Within r²SCAN+rVV10 with HSE06 band edges, N on Te's site in GaGeTe in R-3m is found to have a (0/−) thermodynamic transition level above the valence band edge of 0.03 eV and a (0/−) thermodynamic transition level below the conduction band edge of 0.87 eV. Tb on Ag's site in AgMgVO4 in Pnma was studied in r²SCAN with HSE06 band edges (remark: further charges may be stable; 4f levels left out), where its (2+/+) thermodynamic transition level above the valence band edge equals 2.50 eV, its (2+/+) thermodynamic transition level below the conduction band edge equals 1.31 eV, its (+/0) thermodynamic transition level above the valence band edge equals 2.79 eV and its (+/0) thermodynamic transition level below the conduction band edge equals 1.03 eV. A Se-on-Sb antisite defect in rhombohedral CdGaSbSe in R3m, no. 160 was studied in HSE06 hybrid DFT, where its (+/0) thermodynamic transition level above the valence band edge equals 0.97 eV and its (+/0) thermodynamic transition level below the conduction band edge equals 0.00 eV. Within HSE06 hybrid DFT, Ni on the Pt site in beta-platinum dioxide (remark: further charges may be stable) is found to have a (0/−) thermodynamic transition level above the valence band edge of 0.19 eV, a (0/−) thermodynamic transition level below the conduction band edge of 1.85 eV, a (−/2−) thermodynamic transition level above the valence band edge of 0.92 eV and a (−/2−) thermodynamic transition level below the conduction band edge of 1.12 eV.